VRh2Sn [I4/mmm, #139] by DFT-PBEsol → calculated bandgap energy 0.00 eV
Ta2Cu2In [I4/mmm, #139] by PET-OMAD-S (machine-learned potential) → stiffness matrix element C11 151.9 GPa, stiffness matrix element C12 158.4 GPa, stiffness matrix element C13 78.69 GPa, stiffness matrix element C33 215.2 GPa, stiffness matrix element C44 26.46 GPa
Ni3Al2Sn [P-3m1, #164] by MACE-MPA-0 (machine-learned potential) → G_VRH 31.80 GPa, Hill-averaged Young's modulus 88.91 GPa, stiffness matrix element C11 233.0 GPa, stiffness matrix element C12 117.2 GPa, stiffness matrix element C13 113.7 GPa, stiffness matrix element C33 171.1 GPa
Ti3Ir2NiSi3 [P-62m] by hybrid DFT (HSE06) → calculated bandgap energy 0.00 eV